Computed values

FeSi-type RuSi (P213), temperature: 600, doping: 21 | scattering in proportion to the density of states in r2SCAN with spin-orbit coupling | Seebeck coefficient α with DOS-proportional scattering at an n-type doping level of 10²¹ cm⁻³ and 600 K: -218 μV K⁻¹ | p-type Seebeck coefficient S (p = 10²¹ cm⁻³, T = 600 K, τ⁻¹ ∝ DOS): 173.2 μV K⁻¹
TiCu2Cs2Se4 (P4_2/mcm) | Boltzmann transport with scattering in proportion to the density of states (r2SCAN's bands fitted to HSE06's, with spin-orbit coupling) | Seebeck coefficient α with DOS-proportional scattering at an n-type doping level of 10²¹ cm⁻³ and 600 K: 31 μV K⁻¹ | p-type Seebeck coefficient S (p = 10²¹ cm⁻³, T = 600 K, τ⁻¹ ∝ DOS): 109 μV K⁻¹